DFT results

formula; symmetry; system; method; remark; result
Zr3Cu4Ge2; P-62m; after r2SCAN structural relaxation; HSE06 + Boltzmann transport with a constant mean free path; not checked against measurements; "transverse orbital magnetoresistance ratio averaged over three axes for field times mean free path of 100 T nm 2.5 %; transverse orbital magnetoresistance ratio averaged over three axes for field times mean free path of 1000 T nm 77 %; longitudinal orbital MR (three-axis average, field × mean free path = 100 T nm) 0.79 %; longitudinal orbital MR (three-axis average, field × mean free path = 1000 T nm) 10 %"
the gas-phase ion-pair formation e⁻ + InO → In⁺ + O⁻ + e⁻; -; -; CCSD(T)//ωB97X-D3(BJ); not checked against measurements; thermochemical threshold at 0 K 7.65 eV
single Pd atom on freestanding graphene containing a 21.8° tilt grain boundary composed of 5-7 rings; -; adatom at its adsorption site, supercell with 96 sheet atoms; r2SCAN+rVV10; -; vacuum level on the atom's side minus Fermi level 4.13 eV
diamond cubic Si; Fd-3m; complex formed by an interstitial carbon atom and substitutional tin, lowest-energy configuration for each charge state; r2SCAN; -; "(+1/0) defect level above the top of the valence band 0.11 eV; pressure coefficient of the energy separation from the VBM up to the (+1/0) level -8 meV/GPa; d(EC − ET)/dp, +1/0 level -10 meV/GPa"
S segregant at the N-terminated Cu(111)/TiN(111) coincidence interface; -; substitutional at the Cu site under greatest compression, 0.66 nm² per solute, 4:3 supercell matching, rotation 30°, in-plane strain in TiN of -2.4% and -2.4%; r2SCAN; "not checked against measurements; an idealized interface, with no sites tried inside the TiN"; energy change on moving the solute from a substitutional site in bulk Cu to the segregation site -0.07 eV
F-terminated β-Ga2O3(010) (11.6 F/nm²); -; reaction Ga(OCH3)* + F* + Si(CH3)3(OCH3)(g) → Ga(OCH3)2* + SiF(CH3)3(g) at a top Ga atom (originally bonded to 3 F and 2 O), surface area of 1.37 nm² per cell; rev-vdW-DF2//r2SCAN+rVV10; "not checked against measurements; the surface is metastable, as it has a lower form"; ΔE_uptake of the ligand -0.61 eV
rutile SnO2; P42/mnm; Zr on Sn's site, neutral; PBEsol; -; "on-site force constant of Zr along the softest direction 14.0 eV/Å²; on-site force constant of Zr along the intermediate principal axis 20.2 eV/Å²; Zr self-force constant along the stiffest principal axis 26.2 eV/Å²"
amorphous In-Ga-Zn-O (In:Ga:Zn = 1:2:1); -; O atom (bonded to 3 Ga at 1.83 to 2.08 Å), melt-quench model no. 2, without defects; HSE06 on r2SCAN geometries; "such values missed their lab check; a learned potential made the glass"; ¹⁷O C_Q 5.74 MHz
gaseous YCl3(NH3)⁻; -; doublet, anion of: amminetrichloroyttrium; ωB97X-D3(BJ); -; "smallest yttrium–chlorine internuclear separation (central atom to ligand) 2.523 angstrom; largest Y–Cl separation between centre and ligand 2.544 angstrom; R_Y–N 2.507 angstrom; minimum bond angle θ(Cl–Y–Cl) 106 degrees; ∠(Cl–Y–Cl)_max 118 degrees; minimum Cl-Y-N angle 79 degrees"
yttrium–oxygen bond rupture by H2O2 in water, with the oxygen–oxygen bond preserved, for the Y(OH)2(H2O)–OSi(OH)3 cluster representing yttrium silicate; -; 3 additional explicit H₂O, etchant at 1 mol L⁻¹, path starting with binding of the new group at the metal center; r2SCAN-D4/SMD//B3LYP-D4; "this method missed its lab check; the change with temperature is unreliable; the metal has fewer neighbors than in many solids, so may react far more easily than its film; the metal may hold too few waters; ωB97M-V's barriers on metals are below measured ones; forms with a further bridge, which can be much lower, were left out"; log₁₀(k_TST/s⁻¹) per bond (80 °C, [etchant] = 1 M) 4.7
H2 adsorbed on Mo(110) precovered with 3.6 Br per nm²; -; 1.12 nm² cell; rev-vdW-DF2; -; "d_min(H–Mo), adsorbate H to surface Mo 1.90 angstrom; length of the H–H bond in the adsorbed state 0.87 angstrom"
cubic In2O3; -; complex formed by the oxygen vacancy and a magnesium dopant on an indium site, In site (6 × O, 2.13–2.23 Å), q = +1; r2SCAN; such values missed their lab check, which had only other elements; "initial-state In 3d BE shift vs. pristine bulk (one atom, 2.8 Å from defect center) 0.61 eV; indium 3d initial-state core-level shift (CLS) in binding energy with respect to the pristine crystal, for the one atom with the lower value among 2 inequivalent types 3.3 Å from the center of the defect 0.77 eV; initial-state chemical shift of the indium 3d binding energy, referenced to the perfect lattice, for the atom with the higher value of 2 distinct kinds lying 3.3 Å from the centre of the defect 0.88 eV; initial-state In 3d BE shift vs. pristine bulk (one atom, 3.6 Å from defect center) 0.27 eV; initial-state In 3d BE shift vs. pristine bulk (one atom, 4.0 Å from defect center) 0.20 eV; initial-state In 3d BE shift vs. pristine bulk (one atom, 4.1 Å from defect center) 0.11 eV"
P21/c Hf0.5Zr0.5O2 with 6.25% of the cations replaced by B, charge-balanced by O vacancies at 1.56% site concentration; -; 0 GPa, Hf15Zr15B2O63 quasirandom supercell, single configuration; HSE06; not checked against measurements; "min(apc, bpc, cpc) 5.133 angstrom; intermediate-length cell edge in the pseudocubic setting 5.162 angstrom; longest pseudocubic axis 5.323 angstrom"
α-quartz SiO2; P3221; zirconium dopant on a silicon site, net magnetization 0 μB (q = 0), 1 μB (q = -1); HSE06 + one-dimensional multiphonon theory; "the same atoms are lower as another defect; such values missed their lab check badly, and real capture can be far faster"; "direct multiphonon electron capture cross-section at room temperature, charge state 0 4.2e-18 cm²; direct multiphonon electron capture cross-section at 150 K, charge state 0 7.6e-21 cm²; direct multiphonon electron capture cross-section at 450 K, charge state 0 5.1e-17 cm²; nonradiative electron capture coefficient at room temperature, direct multiphonon emission, for a center initially in charge state 0 7.1e-11 cm³/s; local Arrhenius activation energy of the electron-capture cross-section σn at about 300 K, trap charge 0 before capture 0.19 eV"
magnesium-doped ZnO, hexagonal BN-like polymorph with planarity enforced, 16.7% cation-site doping; -; epitaxially strained to the (0001) plane of the wurtzite phase at +2% biaxial strain, single Zn40Mg8O48 SQS; LDA; not checked against measurements; relative energy (wurtzite film = 0) 137.5 meV per formula unit
C11b MoSi2(110)/TiN(111)/C11b MoSi2(110) junction with 7 atomic layers of Ti-terminated rock-salt TiN; -; bottom-up layer order, 3:7:3 surface meshes in the common cell, largest strain 0.8%, in-plane misorientation of close-packed rows 19° between layers 1 and 2 and 19° between layers 2 and 3; r2SCAN; an idealized interface; "area-normalized net Bader charge of the bottom MoSi2 slab -6.1 e/nm²; Bader charge transfer per unit area, TiN (positive when the TiN donates electrons) 12.3 e/nm²; Bader net charge per unit area, upper MoSi2 -6.1 e/nm²"
gas-phase dissociative ionization e⁻ + SiH2(NHtBu) → SiH(NHtBu) + H⁺ + 2 e⁻; -; -; r2SCAN-D4//ωB97X-D3(BJ); not checked against measurements; thermochemical threshold at 0 K 15.95 eV
Si(NHSiH3)2F-NHSiH3 + H3O⁺ acid hydrolysis reaction in water (Si–N cleavage, silicon nitride cluster model); -; 3 additional explicit water molecules, 1 M etchant, associative mechanism; LC-ωPBE-D3(BJ)/SMD//B3LYP-D4; this method missed its lab check; "Gibbs energy of the third reaction intermediate (adduct) minus the summed Gibbs energies of the individual reactants at 25 °C 6.2 kJ/mol; free energy of the Si–N bond-breaking transition state TS4 relative to the isolated reactants at 25 °C 24.4 kJ/mol; Gibbs energy ΔG of the post-reactive complex relative to the reactants at infinite separation (25 °C) -31.4 kJ/mol"
(0001) surface of β-Si3N4 bearing 6.0 NH2 and 6.0 NH per square nanometer; -; "band of the C-H stretch of CH3 bonded to N (mixed with the symmetric C-H stretch of CH3 bonded to N; the 3rd highest in wavenumber of 3 such; 2 modes per cell) at the reacting site after the step N-H* + HfCp(NMe2)3 → N-Hf(C5H5)(NMe2)2* + HNMe2, in-plane cell area of 1.5 nm²"; PBEsol; "such values missed their lab check in r2SCAN+rVV10; the product may have lower forms"; harmonic vibrational frequency (intensity-weighted average) 2846 cm⁻¹
GeSi3; P-4m2; cobalt dopant on a silicon site, ordered alloy, Wyckoff 1c, site NN: 4 Si, d_avg = 2.36 Å; HSE06; "a charge may not be stable; this method missed its lab check"; "highest thermodynamically stable charge state 1 e; q_min (lowest stable charge state) -2 e"
Si27C18O45H54 model of porous organosilicate glass (SiCOH) with two methyls for every three silicon atoms; -; one Ne atom, guest in the most stable position of one cell, its centre 2.46 Å from the nearest atom of the empty glass, nearest guest–host pair Ne–H at 2.54 Å; r2SCAN+rVV10; "not checked against measurements; the glass is a bond-switching model"; "incorporation energy E_inc (free-gas reference, negative means bound) -0.10 eV; change in zero-point energy on dissolution 0.01 eV"
the gas-phase dissociation MoO2I → MoOI + O; -; -; r2SCAN-D4//ωB97X-D3(BJ); not checked against measurements; bond dissociation energy (BDE) at 0 K 6.47 eV
aqueous cleavage of the Si-O bond of C6H18O3Si3 (SMILES C[Si]1(C)O[Si](C)(C)[O:2][Si:1](C)(C)O1, between its mapped atoms) by water; -; 3 additional explicit water molecules, pure water, direct pathway without an adduct; ωB97M-V/C-PCM//B3LYP-D4; "this method missed its lab check; the change with temperature is unreliable"; "log10 of the per-bond transition state theory rate in s⁻¹ at 80 °C in pure H2O -11.9; log10 of the per-bond transition state theory rate in s⁻¹ at 160 °C in pure H2O -9.2"
O vacancy near the interface of SiO2 on polar 4H-SiC surfaces; -; 3.1 Å into the amorphous SiO2 from interface 1, the Si face, (0001), of 4H-SiC against SiO2, total charge 0, reaction: Si-Si + H2 → Si-H + H-Si; HSE06; "one path at one site in one model; not checked against measurements"; "Ea,fwd 1.74 eV; reverse energy barrier 2.55 eV; total-energy change from initial to final state -0.81 eV"
aqueous conversion of [Ge(HO2)2(OH)2(H2O)] (trigonal bipyramidal, singlet, ligand bound by 2 O, protonated at O ×2) to [Ge(HO2)2(OH)2] (tetrahedral, singlet, ligand bound by 2 O, protonated at O ×2); -; "balanced by liquid water; ligand, in any protonation state: peroxide"; ωB97M-V/SMD//B3LYP-D4 with no outer waters; not checked against measurements; standard-state Gibbs free energy change (25 °C) -9.3 kJ/mol
the aqueous conversion of [Ca(NH2OH)(H2O)7]²⁺ (square antiprismatic, singlet, ligand bound by 1 O on N, protonated at amine N) to [Ca(NH2OH)(H2O)6]²⁺ (capped trigonal prismatic, singlet, ligand bound by 1 O on N, protonated at amine N); -; "balanced by liquid water; ligand, in any protonation state: hydroxylamine"; PBE0-D3(BJ)/SMD//B3LYP-D4 with no outer waters; not checked against measurements; standard-state Gibbs free energy change (25 °C) -5.6 kJ/mol
amorphous InGaZnO4 with a low mass density of 4.75 g cm⁻³; -; "O atom (bonded to 3 In and 1 Ga; 2.45 Å from the defect) at interstitial H (charge -1; as a hydroxyl; nearest metals Zn at 2.4 Å, In at 2.5 Å, Zn at 2.5 Å, Zn at 2.9 Å and Ga at 3.1 Å)"; r2SCAN; "not checked against measurements; a learned potential made the glass; metals trap two of the electrons, and in HSE06 such forms are almost never as stable as charge +1; without the cell's charged background, about 0.2 eV higher per unit of positive charge; with the core hole its sign may differ"; "initial-state oxygen 1s core-electron binding energy minus its mean value in the film without defects -0.28 eV; defect-induced initial-state shift in the O 1s binding energy of the same atom -0.03 eV"
alpha-Al2O3; R-3c; arsenic dopant on an aluminum site, best-case growth conditions for incorporation, μ_As = -0.95 eV and μ_Al = -5.99 eV with the elemental standard states as zero; r2SCAN with HSE06 band edges; not checked against measurements; "energy of formation for net charge +2 with the electron chemical potential at the VBM -4.26 eV; energy of formation for net charge +1 with the electron chemical potential at the VBM -0.43 eV; energy of formation for net charge 0 with the electron chemical potential at the VBM 3.08 eV; energy of formation for net charge -1 with the electron chemical potential at the VBM 9.24 eV; energy of formation for net charge -2 with the electron chemical potential at the VBM 15.87 eV; defect formation energy E^f for a mid-gap Fermi level 3.08 eV"
amorphous In-Ga-Zn oxide (In:Ga:Zn = 1:1:2); -; "In atom (with a share of the trapped electrons; neighbours O at 2.12, 2.20, 2.26, 2.28 and 2.32 Å; nearest metal Ga at 2.93 Å; 3.22 Å from the defect) at interstitial H (charge -1; as a hydroxyl; nearest metals Zn at 2.3 Å, In at 2.5 Å, In at 2.8 Å, Zn at 2.8 Å and Ga at 3.1 Å)"; HSE06 on r2SCAN geometries; "such values missed their lab check, which had only other elements; a learned potential made the glass; it may ionize in a larger cell; metals trap two of the electrons, and in HSE06 such forms are almost never as stable as charge +1; includes a lasting rearrangement of the glass"; "C_Q(¹¹⁵In) 106 MHz; quadrupolar asymmetry parameter ηQ 0.41"
chlorinated monoclinic HfO2(-111), with 2.3 terminal Cl and 6.9 bridging Cl per nm²; -; one impact of a neutral 25 eV Ar atom, incident along the normal, on a line that passes 0.48 Å from Cl 1.1 Å above the top and 1.72 Å from Hf 0.6 Å below the top, slab at 0 K; r2SCAN molecular dynamics; one trajectory, not a mean; "Ar projectile depth at deepest penetration (from the topmost host atom, positive downward) -1.68 angstrom; minimum projectile–Cl distance along the trajectory 1.65 angstrom; minimum projectile–Hf distance along the trajectory 2.88 angstrom; minimum projectile–O distance along the trajectory 2.90 angstrom; maximum recoil energy of any O target atom 1.57 eV; maximum recoil energy of any Hf target atom 1.23 eV"
otherwise H-covered Si(110); -; "reaction Ge2H6(g) → GeH3* + GeH3* (dissociative adsorption; GeH3 goes to the Si atom and GeH3 to the Ge atom) at two bonded surface atoms (bare Si and bare Ge), 1.25 nm² cell"; transition-state theory on HSE06-D3(BJ)//r2SCAN+rVV10 with a CCSD(T) cluster correction; r2SCAN+rVV10 missed its lab check on barriers; "log10 k (s⁻¹) for barrier crossing from the adsorbed state, 800 °C 9.5; log10 k (s⁻¹) for barrier crossing from the adsorbed state, 1000 °C 9.9"
bare TiN(100) surface; -; "surface Ti atom (bonded to 5 N, and to Cl of the adsorbate; 0.1 Å below the adsorbate-free surface's top heavy atom; one of 5 alike) beside intact adsorbed Si2Cl6, adsorption density 0.86 nm⁻²"; RPBE ΔSCF on r2SCAN+rVV10 geometries; "its lab check passed, but had no case like this; partly dissociated, with a bond stretched by over 18%; its calibration, in a metal, may not carry over"; Ti 2p3/2 XPS peak position on a Fermi-referenced binding-energy scale calibrated with one measured line 454.94 eV